Compound & Symmetry & Case & Method & Remark & Result \\
\hline
intermetallic BaCo2Pb2 & I4/mmm & - & LDA & - & electronic DOS in a window of about ±0.2 eV centered on the Fermi energy 0.785 states/eV per atom; spin polarisation near the Fermi level 5.96 %; largest atomic spin magnetic moment 0.510 μB \\
CaCo2Ge2 (calcium cobalt germanide) & I4/mmm & on the lattice of CaCo2Sn2 & HSE06 & doubtful: the cell isn't fully relaxed & electronic DOS in a window of about ±0.2 eV centered on the Fermi energy 0.322 states/eV per atom; spin polarisation near the Fermi level -2.27 %; largest atomic spin magnetic moment 2.099 μB \\
Cs3PbSb3 (cesium lead antimonide) & Cm & - & LDA & - & electronic DOS in a window of about ±0.2 eV centered on the Fermi energy 0.141 states/eV per atom \\
W3CP & Cmcm & - & r²SCAN-L & - & electronic DOS in a window of about ±0.2 eV centered on the Fermi energy 0.557 states/eV per atom \\
Ni8N & Fm-3m & +1.5% uniaxial strain along [001] & LAK & - & electronic DOS in a window of about ±0.2 eV centered on the Fermi energy 0.987 states/eV per atom; spin polarisation near the Fermi level -72.78 %; largest atomic spin magnetic moment 0.851 μB \\
NbNiSi & Imma & - & r²SCAN & - & electronic DOS in a window of about ±0.2 eV centered on the Fermi energy 0.640 states/eV per atom \\
intermetallic V3Ta5 & P4/mmm & - & LDA & - & electronic DOS in a window of about ±0.2 eV centered on the Fermi energy 1.626 states/eV per atom \\
TiAu4 & C2/m & - & PBEsol & - & electronic DOS in a window of about ±0.2 eV centered on the Fermi energy 0.443 states/eV per atom; total energy with respect to the I4/m structure 57.90 meV per atom \\